Simulation summary

With r2SCAN+rVV10, we obtain for a free-standing (11-20) film of 6 cation layers cut from α (corundum, R-3c) Al2O3 (indexed on a 4.8 × 4.8 × 13.0 Å cell, with 1 NH3 taken up on each face per 36 Å² cell) (remark: not checked against measurements) a vertical distance from cation layer 1 to cation layer 2, counted from the surface and averaged over the upper and lower faces of 2.377 Å, a vertical distance from cation layer 2 to cation layer 3, counted from the surface and averaged over the upper and lower faces of 2.381 Å and a vertical distance from cation layer 3 to cation layer 4, counted from the surface and averaged over the upper and lower faces of 2.375 Å.

With dielectric-dependent r2SCAN hybrid on r2SCAN geometries, we obtain for the 30° Shockley partial in SiC (F-43m) (Burgers vector 1/6⟨112⟩, line along ⟨110⟩, glide plane (111), core structure: shuffle set, without the glide set's core column, dipole array with cores 14 Å apart) (remark: the same calculation in HSE06 missed its lab check; the cell has little or no gap, so it may not be converged; bands overlap or are partly filled) an energy of the highest occupied state above the bulk valence band maximum, taken over both cores, for a bulk band gap of 2.6 eV of 1.53 eV and a LUMO energy above the bulk valence-band edge, both cores considered, with a bulk bandgap of 2.6 eV of 2.07 eV.

With rev-vdW-DF2//r2SCAN+rVV10, we obtain for the reaction HfCl4 → HfCl3* + Cl* at a full inhibitor layer of acetylacetone (enol) (bound by Hacac → C5H7O2* + ½ H2; 2.7 per nm²), less one molecule per cell, on bare (111) face of copper (1.48 nm² supercell) (remark: not checked against measurements) an E_TS − E(separated reactants) of -0.83 eV, an inhibitor-induced shift in transition-state energy (inhibited minus uninhibited surface, each at its best site) of -0.19 eV and a ΔE, separated reactants → adsorbed products of -0.92 eV.

With harmonic transition-state theory on rev-vdW-DF2, we obtain for the reaction Ti(cyclo[CCHCHCHCH])(Cp)* → Ti(Cp)* + cyclo[CCHCHCHCH]* on Al-terminated Al3Ti(110) (remark: this method missed its lab check on barriers) a decadic logarithm of the forward rate coefficient in s⁻¹ at 200 °C of 7.2, a decadic logarithm of the forward rate coefficient in s⁻¹ at 300 °C of 8.3, a decadic logarithm of the forward rate coefficient in s⁻¹ at 400 °C of 9.0 and a lg(k_rev/s⁻¹) at 300 °C, site-normalised, unit coverages of 10.8.

With LC-ωPBE-D3(BJ)/SMD//B3LYP-D4, we obtain for Si–Cl bond cleavage in Si(OH)3-Cl by F⁻ in aqueous solution (explicit solvation by 3 further H2O, 1 mol dm⁻³ etchant, direct mechanism involving no adduct, as an alternative to the lowest route found) (remark: this method missed its lab check) a Gibbs energy of activation at 25 °C taken as the largest increase from the reactants or any preceding minimum of 39.2 kJ/mol.

Calculations on Bi on Si's site next to interstitial H in diamond cubic Si (Fd-3m) (charge 0, C3v symmetry, local vibrational mode: the 2nd highest of 2, a bend or wag of H across its bond to Si, 2-fold degenerate) with RPBE at r2SCAN's lattice yield a harmonic wavenumber for a supercell of 64 lattice sites with single-k-point sampling of 774 cm⁻¹.

Calculations on N2H4 adsorbed on a (0001) ruthenium surface already carrying 2.5 acetylacetonate groups per square nanometer (1.59 nm² cell, acac: acetylacetonate) with rev-vdW-DF2 (remark: this method missed its lab check on clean surfaces; the clean surface's cell may differ in width) yield a shift in adsorption energy vs. the clean surface (positive if weaker) of -0.54 eV.

With TASK on r2SCAN+rVV10 geometries, we obtain for Nb-doped 2H-MoTe2 (P63/mmc) with 3.12% of Mo sites substituted (4.1×10²⁰ cm⁻³) (non-SOC calculation, bulk layered phase, ordered array of charge-neutral dopants, undoped lattice constants from r2SCAN+rVV10) (remark: not checked against measurements; the sampled k-points may miss some valleys) a valence band maximum relative to the Fermi level in the undoped crystal with the same hole density and a uniform neutralising background of 0.114 eV.

With r2SCAN molecular dynamics, we obtain for the recoil ejection of SiF from the surface of Si0.5Ge0.5(100)-(2×1), with one H on each dimer atom, then modified (H replaced by F: 1.6 per nm²) (surface-normal impulse toward the vacuum on all of SiF, linked to the slab by 3 Si–Ge bonds, its Si located 1.53 Å below the uppermost atom, 1.22 nm² cell at 0 K) (remark: not checked against measurements) an estimated outward kinetic energy of the ejected SiF after a recoil of 7.469 eV of 0.16 eV and an estimated outward kinetic energy of the ejected SiF after a recoil of 8.512 eV of 1.56 eV.

With a collision-limit estimate on CCSD(T)//PBE0-D3(BJ), we obtain for the gas-phase reaction ReCp(CO)2(NMe3) → ReCp(CO)(NMe3) + CO (remark: not checked against measurements) a log10 k_∞ (s⁻¹), upper bound, 200 °C of -9.3, a log10 k_∞ (s⁻¹), upper bound, 300 °C of -4.4 and a log10 k_∞ (s⁻¹), upper bound, 400 °C of -1.0.

Calculations on a Ga atom (bonded to 4 O; 3.13 Å from the defect) at interstitial H (charge -1; as H on metal; nearest metals Ga at 1.6 Å, Zn at 2.0 Å, Zn at 2.8 Å, Zn at 2.9 Å and Zn at 3.1 Å) in amorphous gallium zinc oxide with an atomic Ga:Zn ratio of 1:5 with r²SCAN (remark: such values missed their lab check; a learned potential made the glass; usually not the lowest form at this charge; includes a lasting rearrangement of the glass) yield a ⁷¹Ga quadrupolar coupling constant C_Q of -19.2 MHz and an asymmetry parameter η of the electric field gradient tensor of 0.32.

With RPBE, we obtain for substitutional Zn (Zn_Co) in α-cobalt metal (remark: this method missed its lab check) an Ω_rel of 2.3 Å^3, a dE_f/dε for biaxial strain in the (001) plane, tension positive of -35 meV/% and a formation energy change per unit tensile strain under [100] uniaxial stress of -10 meV/%.